Task: estimate the r2SCAN+rVV10 result for matlockite-type BrCaF.
Answer: magnetic moment 0.00 Bohr magnetons per atom

Q: What does r2SCAN give for Pd₅Sb₃Tl [Cmcm, no. 63]?
A: The ΔEf is -0.36 eV atom⁻¹.

Q: What does the study of doping limits (r2SCAN+rVV10, against HSE06's band edges) give for Mg₂SSe [R3̄m, no. 166]?
A: The upper limit of the Fermi level under n-type doping, measured down from the CBM is -0.11 eV, the VBM-referenced Fermi energy at the hole-doping limit is -0.20 eV and the lower of the n-type and p-type doping limits is -0.20 eV.

Task: estimate the PBEsol result for Ti4Zn3Ga [Pmmm].
Answer: bulk modulus B0 125 GPa

Task: estimate the r2SCAN result for B₈Rh₁₈VZn₁₀ [P4/mbm, no. 127].
Answer: density 9.79 g/cm^3, signed distance to the hull of all other phases (positive above) 39 meV per atom, cohesive energy per atom 4.97 eV atom⁻¹ and electronic DOS g(EF) 0.28 per eV per atom

Q: What does r2SCAN give for a (0001)-oriented ε-Hf₃N₂ surface?
A: The work function is 4.62 eV.

Q: What does r2SCAN give for TiVIr2 [Cmcm]?
A: The magnetic moment is 0.00 Bohr magnetons per atom.

Task: estimate the a search for hops corrected in HSE06 (with a learned potential, which alone relaxed some or all structures) result for MoO₅Y₂ [Pnma, no. 62] (ion: H, by: interstitial, directions: 3) (remark: here with no correction for the supercell's size).
Answer: HSE06-calculated migration energy Em for 3D diffusion of H_i 1.121 eV

Q: What does r2SCAN+rVV10 give for a (101)-oriented GaHgInS₄ surface [I4̄, no. 82]?
A: The surface energy σ is 0.56 J m⁻².

Q: What does r2SCAN give for Ir₃U [Pm3̄m, no. 221]?
A: The shear modulus μ is 134 GPa and the modulus of elasticity is 347 GPa.

Q: What does r2SCAN+rVV10 give for Cl₂K₄Se [I4₁/amd, no. 141]?
A: The volume per atom is 33.6 Å³ per atom.

Task: estimate the r2SCAN result for Er2ZnGe3 [P6/mmm].
Answer: volume per atom 19.8 Å³ per atom